MnK2Br4Cl2 [No. 12] | r²SCAN+U+rVV10 | E(VB) − E(VB−1) in the spin channel of the valence-band maximum: 0.21 eV
MnCa2KCl8 [No. 10] | r²SCAN+U+rVV10 | E(VB) − E(VB−1) in the spin channel of the valence-band maximum: 0.00 eV